Crystal; Space group; Case; Functional; Remark; Result; measured
Ti2AlC MAX phase; -; -; PET-OMAD-S (machine-learned potential); -; V/N 13.6 Å3/atom; -
tetragonal stannous fluoride; P41212; +1% (110) biaxial strain; PBEsol0; -; calculated VBM–CBM gap 4.89 eV; -
B2NSb; P3m1; +1% biaxial strain in the (0001) plane; SevenNet-0 (machine-learned potential); doubtful: it relaxed to a cell whose proportions differ from the given one's by over 8%; "strain energy E_s 1.987 meV per atom; average in-plane stress (tensile positive) 2.782 GPa"; -
platinum diselenide; -; 2D slab, ε_biax = +2.4% in plane; HSE06; doubtful: the k-points may have missed a band edge, or a crossing of bands; ionization potential 6.22 eV; -
PbF2; Fm-3m; +2.4% biaxial strain in the (001) plane, other dimensions held; GW (G0W0@PBE); -; calculated VBM–CBM gap 6.08 eV; unstrained PbF2 (cubic, Fm-3m): band gap = 5.0 eV
glaserite-type K1.5Na0.5CrO4; -; 1.5 GPa; PBE; -; "unit-cell edge length a 5.853 Å; lattice parameter c 7.521 Å; density 2.770 g cm⁻³; mean nearest-neighbor separation 1.925 Å; shortest Cr–neighbor distance in the first coordination shell 1.635 Å; longest Cr bond length in the first coordination shell 1.663 Å"; "K1.5Na0.5CrO4 (P-3m1) at ambient pressure: a = 5.858, c = 7.523 Å; K1.5Na0.5CrO4 (hexagonal, P-3m1) at ambient pressure: density = 2.767 g/cm³"
monoclinic HfVNb2N4; P2/m; -1.6% (100) biaxial strain; r2SCAN; -; "DOS near E_F (about ±0.2 eV) 0.560 states/eV per atom; strain energy E_s 7.587 meV per atom; average in-plane stress (tensile positive) -6.869 GPa"; -
tetragonal lutetium oxyiodide; P4/nmm; +2% (001) biaxial strain; PBE+D3(BJ); -; "lowest ω_opt(Γ) (< 0 if imaginary) 45.08 cm⁻¹; ⟨ε_∞⟩ 5.056; zero-frequency electronic refractive index (directional average) 2.248; signed birefringence (n_ε − n_ω) -0.219"; -
monoclinic Li5NbO5; C2/m; -; PBE; doubtful; directionally averaged hole effective mass (harmonic mean) 1.830 m_e; -
CoZn; P-6m2; -; CHGNet 0.3.0 (machine-learned potential); without LO-TO splitting; top zone-centre optical mode 254 cm⁻¹; -
Hf3Nb5C2N6; Amm2; +2% biaxial strain in the (001) plane; r2SCAN; doubtful; strain energy E_s 14.88 meV per atom; -
RbCuTe; P4/nmm; +1% biaxial strain in the (001) plane, other dimensions held; HSE06; -; calculated VBM–CBM gap 1.16 eV; -
Cu3MnF6; R-3; -; PBE+U; -; total magnetic moment per atom 0.10 Bohr magnetons per atom; -
cubic NiPdRh4S8; F-43m; +1.2% (001) biaxial strain; PBE; -; "DOS near E_F (about ±0.4 eV) 0.632 states/eV per atom; strain energy E_s 2.208 meV per atom; average in-plane stress (tensile positive) 1.468 GPa"; -
tetragonal GeOS; P4/nmm; -; LDA; -; enthalpy of formation -0.56 eV atom⁻¹; -
TiVO4; Cmmm; -3% uniaxial strain along [010]; PBE; -; "DOS near E_F (about ±0.2 eV) 0.597 states/eV per atom; spin polarization P close to the Fermi level 99.96 %; maximum site-projected spin moment 0.957 μ_B; strain energy E_s 12.45 meV per atom; axial stress under uniaxial loading (tensile positive) -11.70 GPa"; -
orthorhombic aluminum niobate; Cmmm; +2.4% (010) biaxial strain; HSE06@PBE; -; calculated minimum vertical band gap 3.431 eV; -
cubic Ni2AgSn; Fm-3m; using the Ni2PdSn cell parameters; LDA; -; "electronic DOS g(E_F) 0.544 states/eV per atom; average electron speed at the Fermi level 6.450 10⁵ m/s"; -
orthorhombic Mg3SnSe2Te2; Pmmm; -; PET-OMAD-S (machine-learned potential); -; V/N 24.6 Å3/atom; -
tetragonal ThRu2Ga2; I4/mmm; -; AM05; -; calculated VBM–CBM gap 0.00 eV; -
hexagonal ordered Ta0.5Nb0.5N; P-6m2; sheared by +1.8% between the [1-100] and [0001] axes; PBE+rVV10L; -; "DOS near E_F (about ±0.2 eV) 0.193 states/eV per atom; average electron speed at the Fermi level 4.329 10⁵ m/s; strain energy E_s 2.206 meV per atom; shear stress component 3.687 GPa"; -
orthorhombic Al2Cu; Immm; -; MACE-MPA-0 (machine-learned potential); -; enthalpy of formation -0.06 eV atom⁻¹; Al2Cu (θ, I4/mcm): formation enthalpy = -40.2 kJ/mol, or -0.139 eV/atom
tetragonal yttrium niobate; P-4m2; -; AM05; -; enthalpy of formation -2.92 eV atom⁻¹; -
Fe7Co; Im-3m; -; PBEsol; -; V/N 10.9 Å3/atom; -